According to r²SCAN, hexagonal LaFe2Al9 (No. 191) has a resistivity times mean free path along worst axis of 110 ×10⁻¹⁶ Ω m². According to r²SCAN, tetragonal CaNi2AsP (No. 107) has a resistivity times mean free path along worst axis of 14.2 ×10⁻¹⁶ Ω m².